At the rev-vdW-DF2 level, a cyclo[CCHCHCHCHCH] adsorbate on C54-structured TiSi$_{2}$(111) with Si termination (remark: this method missed its lab check) shows a formation energy (against CH4(g) and H2(g)) of 6.14 eV.
At the optB88-vdW//rev-vdW-DF2 level, MoCl2 adsorbed on Mo(110) precovered with 6.2 I per nm² (1.12 nm² cell) (remark: the same calculation in rev-vdW-DF2 missed its lab check on clean surfaces) shows a formation energy (against Mo(s), HCl(g) and H2(g)) of -1.38 eV and a change in adsorption energy from the clean surface (positive if weaker) of 1.72 eV.
At the RPBE//rev-vdW-DF2 level, Co/Si-terminated CoSi$_{2}$(110) with adsorbed SiH$_{2}$I (remark: the same calculation in rev-vdW-DF2 missed its lab check) shows a formation energy (against SiH4(g), HI(g) and H2(g)) of -1.17 eV.
At the optB88-vdW//rev-vdW-DF2 level, the CH$_{2}$C(C)CCCH/Ru(10$\bar{1}$5) adsorption system (remark: the same calculation in rev-vdW-DF2 missed its lab check) shows a formation energy (against CH4(g) and H2(g)) of 6.07 eV.